Compound; Space group; Case; Method; Remark; Net spin moment of the cell [μB]; Largest spin moment on one atom [μB]
ordered Hf0.5Zr0.5O2; P-4m2; N incorporated on the O sublattice (N_{O}) (next to 2 Hf), 25% N-doped, under -1% (001) epitaxial strain; GGA-PBEsol; doubtful: the moment doesn't fit the electron count, so bands are partly filled on this k-mesh; 0.559; 0.304
ordered In0.25Al0.75As; R3m; Sn incorporated on the As sublattice (Sn_{As}) (site 4 of 4), 25% Sn doping; DFT-LDA; doubtful; 0.298; 0.196
Mg2Cd4Se3Te3; P3m1; Sb incorporated on the Cd sublattice (Sb_{Cd}) (site 2 of 4), 1-in-12 replacement; vdW-DF-cx; doubtful: the moment doesn't fit the electron count, so bands are partly filled on this k-mesh; 0.778; 0.414
MoPO5; P4/n; Si incorporated on the P sublattice (Si_{P}), 1-in-4 replacement; r²SCAN; -; 3; 0.657